Calculated properties

* Sr10Al2ClF25 (Fd-3m, No. 227): HSE06 calculated least direct gap 8.31 eV
* GaGeSe (P-3m1, No. 164): optB86b-vdW density 4.99 g/cm³, energy above competing phases 11 meV/atom
* LiY2Os2 (P4/mbm): a learned potential, which relaxed it where DFT didn't volume, as a learned potential alone relaxes it 20.69 Å³ per atom, formation energy, as a learned potential alone relaxes it 0.149 eV per atom, energy above rivals, as a learned potential alone relaxes it 367 meV per atom
* HgZnGeSe4 (I-4, No. 82): r²SCAN+rVV10 net moment 0.00 μB per atom
* SiHCl (P21/m, No. 11): rev-vdW-DF2 net moment 0.00 μB per atom
* AuAlSe2 (Ibam, No. 72): r²SCAN+D4 energy of formation -0.66 eV per atom
* iron carbide (Fe3C) (P6322, No. 182): r2SCAN spin polarisation of the current 61 %, lowest plasma frequency of any direction 3.47 eV, highest plasma frequency of any direction 4.14 eV, resistivity times mean free path 13.8 10⁻¹⁶ Ω m², resistivity times mean free path, along the best axis 11.5 10⁻¹⁶ Ω m², resistivity times mean free path, along the worst axis 15.4 10⁻¹⁶ Ω m²
* PrPd2In7 (I4/mmm, No. 139): r²SCAN+rVV10, from the Fermi surface mean plasma frequency 5.22 eV
* Cs2Au2Cl5 (Cmmm, No. 65): rev-vdW-DF2 volume 32.5 Å³ per atom
* NaAlSi3O8 (Pc, No. 7): r2SCAN electronic permittivity 2.31, lowest optical vibration 38 cm⁻¹, highest vibration at Γ, with the longitudinal shift 1211 cm⁻¹
* MoONCl (P21/m, No. 11): r²SCAN+D4 net moment 0.00 μB per atom
* BaMg2Si2 (I4/mmm): r2SCAN phonon-limited resistivity at 300 K along the best direction in r2SCAN 59.71 μΩ cm, ratio of the highest to the lowest resistivity by direction in r2SCAN 1.34, phonon-limited resistivity at 77 K by Ziman's formula in r2SCAN 8.98 μΩ cm, rise of the phonon-limited resistivity with temperature at 300 K 0.37 % per K, Drude lifetime of the electrons at 300 K in r2SCAN 19.6 fs, plasma energy in r2SCAN 1.96 eV
* KNaAgPS4 (I-4, No. 82): r2SCAN net moment 0.00 μB per atom
* LaCo2NiB2 (Cmmm, No. 65): PBEsol energy of formation -0.42 eV per atom
* Li2SrTe2 (P-3m1, No. 164), element: Sr: PET-MAD, harmonic (on a structure that the potential relaxed and DFT didn't) lowest optical phonon at Γ (negative if imaginary) by a learned potential 73 cm⁻¹, highest phonon at Γ without the LO shift by a learned potential 313 cm⁻¹, lowest phonon among the waves that double the cell (negative if imaginary) by a learned potential 37 cm⁻¹, most imaginary phonon (negative, or 0 if there is none) by a learned potential 0 cm⁻¹, top of the phonon spectrum by a learned potential 360 cm⁻¹, mean phonon frequency by a learned potential 167 cm⁻¹
* K3AgBr4 (R3m, No. 160): r2SCAN electronic permittivity 2.73
* PdSe6Br2 (P-1): optB86b-vdW volume 26.2 Å³ per atom
* Na4WMo3O14 (C2/c, No. 15): r²SCAN+rVV10 energy of formation -2.26 eV per atom
* β-thorium diarsenide: LDA energy of formation -1.07 eV per atom
* CeCd2O2F4 (P-3m1, No. 164): r²SCAN+rVV10 net moment 0.00 μB per atom
* Na3AgS2 (Ibam, No. 72): HSE06 calculated least direct gap 3.54 eV, density 2.86 g/cm³, energy above competing phases -18 meV/atom
* ZnC2N3 (P-1, No. 2): r2SCAN electronic permittivity 3.67
* K2RhGaH6 (Fm-3m, No. 225): r2SCAN density 3.48 g/cm³, energy above competing phases 115 meV/atom, cohesive energy 2.64 eV/atom
* KF3 (Pnnm): r2SCAN calculated least direct gap 2.93 eV
* yttrium monosilicide (YSi) (Pnma, No. 62): PBEsol, at 300 K with vibrations volume at 300 K with vibrations by PBEsol 23.96 Å³ per atom
* SrPtP (P-6m2, No. 187): r²SCAN, from the Fermi surface mean plasma frequency 5.15 eV
* Ra2Nb2O7 (Cmc21, No. 36): r²SCAN, at 0 K, by one route spontaneous polarisation 42.5 μC/cm²
* Sc2OS (R-3m, No. 166): r2SCAN volume 14.2 Å³ per atom
* PbLa2Se4 (I-42d): r²SCAN+rVV10, averaged at 300 K mean hole mass 1.58 mₑ
* TaCo2Si2 (I4/mmm, No. 139): r²SCAN+rVV10 density 9.53 g/cm³, energy above competing phases 183 meV/atom, cohesive energy 6.02 eV/atom, states at Fermi level 0.39 per eV per atom
* Sn2Te3I4 (P-3m1, No. 164): HSE06 calculated band gap 1.07 eV
* TlOBr (R-3m, No. 166): HSE06 calculated band gap 1.24 eV